SrV2O6 in C2/m
functional: PBEsol
frequency of the lowest Γ-point optical mode (negative values denote imaginary frequencies): 75.20 cm^-1
average ε_∞: 3.641
directionally averaged long-wavelength refractive index: 1.908